Calculated properties

1. low-density SiO2 glass, one triplet O2 molecule, at one supercell's bottleneck, with a closest O–O contact of 3.19 Å and its centre 3.19 Å from the nearest atom of the empty host: transition-state theory on r2SCAN+rVV10 (remark: not checked against measurements; the glass is a bond-switching model; the search can miss sites where the gas takes an electron or reacts; what the saddle joins is unconfirmed; the top is approximate, as no saddle converged; uncertain by an order of magnitude or more; a real film may be far more permeable) log10 of the permeability in mol/(m s Pa) (that cell's, dilute gas, 25 °C) -10.8, log10 of the permeability in mol/(m s Pa) (that cell's, dilute gas, 200 °C) -11.5, log10 of the permeability in mol/(m s Pa) (that cell's, dilute gas, 400 °C) -11.8, log10 of the permeability in mol/(m s Pa) (that cell's, dilute gas, 900 °C) -11.9